DFT results

1. CsYZnSe3 in Cmcm, on the lattice of CsYCdSe3: hybrid DFT (HSE06) calculated energy band gap 3.16 eV [experiment: unstrained CsYZnSe3 (orthorhombic, Cmcm): band gap 2.41 eV (single crystal, (010) face)]
2. Mg2Cd3S5 in R-3m: hybrid DFT (HSE06) calculated smallest direct gap 2.114 eV
3. La3In2Ge in P-3m1: optPBE-vdW electronic DOS in a window of about ±0.2 eV centered on the Fermi energy 0.551 states/eV per atom
4. Lu3Ag2Al in P-3m1, trigonal: DFT (r2SCAN) resistivity ρ at 300 K 35.3 μΩ cm
5. ScNb3Zr2 in P-62m: DFT (r2SCAN) product of resistivity and electron mean free path along the c direction 10.24 10⁻¹⁶ Ω m²
6. MoGeO2 in C2/m, monoclinic: PBEsol+DMFT maximum long-time d-shell magnetic moment in the paramagnetic phase 0.141 μ_B, max. instantaneous d moment 1.658 μ_B, quasiparticle mass renormalization 1.154
7. Sb2SSeTe in P21/m, monoclinic, biaxially strained by +1% in the (010) plane: r2SCAN+D3(BJ) lattice parameter a 7.174 Å, b-axis lattice constant 4.060 Å, c-axis length 10.44 Å, crystallographic density Dx 5.446 g/cm^3, nearest-neighbor distance averaged over all atoms 2.701 Å, shortest bond length from Sb to its first coordination sphere 2.518 Å
8. SrSnP2O8 in C2/m, monoclinic: SevenNet-l3i5 (machine-learned potential) (remark: without LO-TO splitting) highest-frequency Γ mode without LO–TO splitting 1138 cm^-1
9. L12 ZrPt3, biaxially strained by +0.75% in the (001) plane: DFT-PBEsol (remark: without LO-TO splitting) highest-frequency Γ mode without LO–TO splitting 176 cm^-1
10. LiYS2 in P4/mmm: vdW-DF3-opt1 mean atomic volume 19.8 Å³/atom
11. La3CoSn in Pm-3m, cubic: DFT (LDA) mean atomic volume 28.1 Å³/atom
12. Cu2CoIrS4 in Pm, monoclinic: LDA+U electron band mass 0.45 mₑ